DFT results

Task: estimate the rev-vdW-DF2 result for ZrI₃ on aluminum-terminated D0₂₃-structured ZrAl₃(110).
Answer: shortest adsorbate-to-substrate Zr–Al bond distance 2.80 Å, shortest adsorbate-to-substrate I–Al bond distance 2.84 Å and r_max(Zr–I), adsorbate-internal bonds 2.96 Å

Task: estimate the HSE06 (relaxed in HSE06) result for H_i in amorphous InGaZnO₄ with a low mass density of 4.75 g/cm³ (Fermi level at the conduction band minimum, against ½H2) (remark: a learned potential made the glass; the activation energy is too high, to judge by measurements).
Answer: sample-to-sample σ of the lowest-site formation energy plus long-range migration barrier, q = +1 0.16 eV

Q: What does DFT (PBEsol) give for a cluster of 3 Bi atoms on a single layer of 1T-PtSe₂ (lowest form found, unreacted with the surface) (remark: the same calculation in r2SCAN+rVV10 missed its lab check)?
A: The energy per atom to break the cluster up completely into isolated adatoms on the surface is 1.33 eV, the energy to remove one atom from the cluster as an isolated adatom is 2.00 eV and the mean adsorption energy per atom relative to free atoms (positive = exothermic) is 2.21 eV.

Q: What does r²SCAN on HSE06 geometries give for Ru on Ti's site in tetragonal SrTiO3 (I4/mcm) (charge 0, spin 1, about C1 symmetry) (remark: some of the distortion may be the host's own)?
A: The total spin population on the O atoms is 0.61 electrons, the total spin population on the Ru atoms is 1.38 electrons, the total spin population on the Sr atoms is 0.01 electrons and the total spin population on the Ti atoms is 0.01 electrons.

Task: estimate the LAK on r²SCAN geometries result for an O atom (bonded to 1 In, 2 Ga and 1 Zn; 3.31 Å from the defect) at an O vacancy (charge +2; the missing O was bonded to 1 In, 1 Ga and 1 Zn; nearest metals Zn at 1.7 Å, Ga at 1.9 Å, In at 2.3 Å, Ga at 3.5 Å and Ga at 3.8 Å) in amorphous oxide with a metal composition of In:Ga:Zn = 2:3:1 (remark: such values missed their lab check; a learned potential made the glass).
Answer: electric quadrupole coupling constant C_Q of the O-17 nucleus 2.29 MHz

Q: What does LAK on r²SCAN geometries give for an O atom (bonded to 1 Ga and 2 Zn; 3.15 Å from the defect) at an O vacancy holding one H (charge +1; as H on metal; the missing O was bonded to 2 Ga and 1 Zn; nearest metals Ga at 1.7 Å, Zn at 3.0 Å, Ga at 3.0 Å, Ga at 3.2 Å and Ga at 3.5 Å) in amorphous Ga-Zn-O with Ga:Zn = 2:1 (remark: such values missed their lab check; a learned potential made the glass; includes a lasting rearrangement of the glass)?
A: The electric quadrupole coupling constant C_Q of the O-17 nucleus is 5.40 MHz.

Task: estimate the PBE0-D3(BJ) on r²SCAN+rVV10 geometries result for the reaction Ta-O + CH3OH → Ta-OCH3 + H-O of one molecule with one Ta-O bond in amorphous Ta2O5 (at one 2.11 Å bond picked as typical, with the attacked Ta bonded to 6 O, and the leaving O to 3 Ta at angles of 104° and 127° to the bond) (remark: the same calculation in r2SCAN+rVV10 missed its lab check on reaction energies; a learned potential made the glass; other bonds change too; the search is unsure in glasses with a metal; the attacked bond doesn't fully break; includes a lasting rearrangement of the glass).
Answer: overall reaction energy from the free gas molecule and guest-free glass to the product (negative if downhill) 1.66 eV

Task: estimate the DD-PBE0 on HSE06 geometries result for the Ti_Zr–Ga_Zr center in monoclinic ZrO₂ (P2₁/c, monoclinic) (charge 0, spin 1/2, about C1 symmetry, nucleus: Zr with 7 O at 2.05 to 2.23 Å, 2.15 Å from the atom with the most spin) (remark: hardly checked against measurements for such a metal; a lower, rearranged state exists; the isotropic part is numerically unsure by about 3 MHz; the isotropic part lacks core polarization).
Answer: ⁹¹Zr isotropic hyperfine coupling constant 10.7 MHz

Task: estimate the HSEsol result for the Zn_Cu–Na_Cu center in cuprite Cu₂O (in its lowest form at each charge) (remark: its two charges lie on unlike sites or axes; not checked against measurements).
Answer: (+1/0) charge transition level above the VBM 1.43 eV, pressure coefficient of the energy separation from the VBM up to the (+1/0) level -23 meV/GPa and pressure coefficient of E_C − ε(+1/0) 46 meV/GPa

Q: What does r2SCAN meta-GGA give for an O atom (bonded to 4 In; 3.48 Å from the defect) at interstitial H (charge -1; as a hydroxyl; nearest metals In at 2.5 Å, In at 2.7 Å, In at 2.9 Å, In at 2.9 Å and In at 3.1 Å) in amorphous In₂O₃ (remark: such values missed their lab check; a learned potential made the glass; the structure isn't a minimum in HSE06; it may ionize in a larger cell; metals trap two of the electrons, and in HSE06 such forms are almost never as stable as charge +1)?
A: The electric quadrupole coupling constant C_Q of the O-17 nucleus is 2.81 MHz and the quadrupolar asymmetry parameter η_Q is 0.89.

Task: estimate the HSE06 hybrid DFT result for Li on Al's site next to Ti on Al's site in wurtzite AlN (P63mc) (charge +1, spin 1, about C1 symmetry, nucleus: Ti with 4 N at 1.84 to 1.94 Å, part of the defect, 5.0 Å from the atom with the most spin) (remark: transition-metal guests' couplings missed their lab check; the ground state is unsure).
Answer: principal titanium-47 hyperfine parameter closest to zero -0.15 MHz, intermediate-magnitude principal value of the ⁴⁷Ti hyperfine tensor -0.31 MHz, ⁴⁷Ti hyperfine matrix eigenvalue with the largest absolute value -0.32 MHz and a_iso^core(⁴⁷Ti) 0.03 MHz

Task: estimate the HSE06 on r²SCAN geometries result for an O atom (bonded to 1 In and 2 Ga; 3.56 Å from the defect) (the higher in coupling of 2 such) at an O vacancy holding two H (charge +2; as one H on metal and a hydroxyl; the missing O was bonded to 1 In, 1 Ga and 1 Zn; nearest metals Zn at 1.9 Å, Ga at 2.1 Å, In at 2.9 Å, Ga at 3.3 Å and Ga at 3.3 Å) in amorphous oxide with a metal composition of In:Ga:Zn = 1:2:1 (remark: such values missed their lab check; a learned potential made the glass).
Answer: electric quadrupole coupling constant C_Q of the O-17 nucleus 5.31 MHz